Calculated properties

PBE0-D3(BJ)/SMD//B3LYP-D4 with no outer waters predicts that the aqueous conversion of [Hf(C2H5O2)(OH)5]²⁻ (octahedral, singlet, ligand bound by 1 alcohol O, protonated at alcohol O) to [Hf(C2H4O2)(OH)4]²⁻ (octahedral, singlet, ligand bound by 2 alcohol O) (balanced by liquid water; ligand, in any protonation state: ethylene glycol) (remark: not checked against measurements) has a standard Gibbs energy change at 25 °C of -4.2 kJ/mol.